DFT results

Ga3Al2P2Sb3 [R3m] was studied in r2SCAN+SOC (remark: doubtful: it includes the strain energy of another functional's geometry), where its E_f equals -0.32 eV/atom.

The (11-20) face of LaYCu₂O₄ [P-3m1, No. 164] (film thickness 7.3 Å) was studied in vdW-DF3-opt2, where its electron affinity equals 2.20 eV.

Within GGA-PBEsol, Ti(Sb) in KB₂SbO₆ [R-3, No. 148] (1/4 substitution) (remark: doubtful: two programs disagree under PBEsol) is found to have a substitution energy E_sub of -2.73 eV.

Te₂SeSO₈ [Cm, No. 8] was studied in TASK, where its energy at which optical absorption first reaches 10 per micrometre equals 4.277 eV, its reflectance at 589 nm equals 11.53 %, its real refractive index (589 nm) equals 2.029, its Im(ñ) at 589 nm equals 0.000, its real refractive index (193 nm) equals 1.996 and its Im(ñ) at 193 nm equals 1.035.

Ti substituting for Yb in YbCo2 [Fd-3m] (25% Ti) was studied in r²SCAN (remark: doubtful; 4f moments left out), where its DOS within ~0.4 eV of EF equals 0.722 states/eV per atom, its spin polarization near EF equals -59.56 %, its net spin magnetisation per cell equals 9.594 μ_B and its highest spin moment of any atom equals 1.610 μ_B.

The (11-20) face of Cd₃HgS₂Te₂ [P3m1, No. 156] (film thickness 4.4 Å) was studied in r²SCAN, where its surface energy γ equals 0.19 J/m².

Within GGA-PBEsol, the (11-20) face of RbScS₂ [R-3m, No. 166] (film thickness 7.6 Å) is found to have an electron affinity of 2.41 eV.

Within r²SCAN, the (10-10) face of WPt₅ [R32, No. 155] (film thickness 4.2 Å) is found to have a surface energy γ of 2.12 J/m².

Within r²SCAN, the (010) face of CrRh₂ [Cmcm, No. 63] (film thickness 13.7 Å) is found to have a DOS within ~0.2 eV of EF of 1.259 states/eV per atom.

The (100) face of Zn₂ZrF₈ [C2/m, No. 12] (film thickness 9.4 Å) was studied in GGA-PBEsol, where its surface energy γ equals 0.29 J/m².

Within r²SCAN, a (10-10) film of Zr6CO2 (about 15 Å thick (on the ordered crystal's own axes), with S for the outermost O) is found to have a WF of 3.48 eV.

The (100) face of Cs₂GeCl₅Br [I4mm, No. 107] (film thickness 7.3 Å) was studied in HISS (remark: doubtful: it includes the strain energy of another functional's geometry), where its surface energy γ equals 0.09 J/m².